r²SCAN+rVV10 gives Fr₂Pd₃US₆ [Fmmm] a total magnetic moment per atom of 0.2 μB per atom.
r²SCAN+U predicts that MgGaVO₄ [P4₁22] has a total magnetic moment per atom of 0.0 μB per atom.
r²SCAN+U gives GaAl₂VO₆ [R3] a total magnetic moment per atom of 0.0 μB per atom.
r²SCAN+rVV10 gives RbCuPuS₃ [Cmcm] a total magnetic moment per atom of 0.7 μB per atom.